First-principles data

According to PBEsol, harmonic, H5 La1 Ni2 (#35) (element: H) has a root-mean-square displacement of H along one axis at 298 K by PBEsol of 0.150 Å.